* TiNb2MoSi8 [C222], neutral Si vacancy (next to 1 Mo, 3 Nb, 9 Si and 1 Ti), 24-atom cell: r2SCAN mean outward shift of the defect site's first shell of neighbours -0.035 Å, largest shift of a host atom 0.164 Å
* ordered CdS₀.₅Se₀.₅ [No. 115], neutral S-on-Se antisite defect, 32 atoms/cell: r2SCAN mean outward shift of the defect site's first shell of neighbours -0.085 Å, largest shift of a host atom 0.085 Å
* CdHg2Se3 [C2], neutral Se vacancy (2-fold site), 24-atom cell: PBEsol mean outward shift of the defect site's first shell of neighbours -0.532 Å, largest shift of a host atom 0.613 Å
* InGaAl₂O₆ [No. 146], neutral Ga-on-Al antisite defect (site 2 of 2), 40 atoms/cell: PBE mean outward shift of the defect site's first shell of neighbours 0.060 Å, largest shift of a host atom 0.073 Å
* ThSb₂ [No. 67], neutral Th vacancy, biaxially strained by +1.5% in the (110) plane, cell of 24 atoms: PBEsol mean outward shift of the defect site's first shell of neighbours -0.017 Å, largest shift of a host atom 0.048 Å
* Hf3ZrC2N2 [I4/mmm], neutral Hf vacancy (next to 2 C and 4 N), 32-atom cell: r2SCAN mean outward shift of the defect site's first shell of neighbours 0.114 Å, largest shift of a host atom 0.119 Å
* ordered Cd₀.₅Hg₀.₅Te [No. 156], neutral Cd-on-Te antisite defect (next to 1 Cd and 3 Hg), 36 atoms/cell: PBEsol mean outward shift of the defect site's first shell of neighbours 0.033 Å, largest shift of a host atom 0.310 Å
* In₂Ga₂P₃As [No. 160], neutral Ga vacancy (next to 4 P), 32 atoms/cell: PBEsol mean outward shift of the defect site's first shell of neighbours -0.178 Å, largest shift of a host atom 0.521 Å
* ordered Ga₁.₅Al₀.₅O₃ [No. 8], neutral O vacancy (site 6 of 6), 30 atoms/cell: PBEsol mean outward shift of the defect site's first shell of neighbours -0.035 Å, largest shift of a host atom 0.404 Å
* ordered Zr₀.₅Ti₀.₅Si [No. 31], neutral Si vacancy (next to 2 Si, 3 Ti and 4 Zr), 32 atoms/cell: PBE mean outward shift of the defect site's first shell of neighbours -0.018 Å, largest shift of a host atom 0.103 Å
* H₂CdO₂ [No. 164], neutral O vacancy, +1% biaxial strain in the (0001) plane of the ordered structure, 45-atom supercell: PBE+D3(BJ) mean outward shift of the defect site's first shell of neighbours -1.194 Å, largest shift of a host atom 1.194 Å
* CdSnSb₂ [No. 160], neutral Sb vacancy (next to 1 Cd and 3 Sn), 28 atoms/cell: PBEsol mean outward shift of the defect site's first shell of neighbours -0.287 Å, largest shift of a host atom 0.485 Å
* CdMnSSe [No. 160], neutral Cd-on-Mn antisite defect, 32 atoms/cell: PBEsol mean outward shift of the defect site's first shell of neighbours 0.092 Å, largest shift of a host atom 0.095 Å
* ordered In₀.₅Al₀.₅N [No. 156], neutral N vacancy (next to 3 Al and 1 In), 36 atoms/cell: PBEsol mean outward shift of the defect site's first shell of neighbours 0.081 Å, largest shift of a host atom 0.345 Å
* K₃Ta₂NbO₉ [No. 123], neutral K vacancy (site 2 of 2), 30 atoms/cell: PBEsol mean outward shift of the defect site's first shell of neighbours 0.020 Å, largest shift of a host atom 0.036 Å
* YSc₂InN₄ [No. 25], neutral Y-on-Sc antisite defect (site 1 of 2), 32 atoms/cell: PBE mean outward shift of the defect site's first shell of neighbours 0.063 Å, largest shift of a host atom 0.068 Å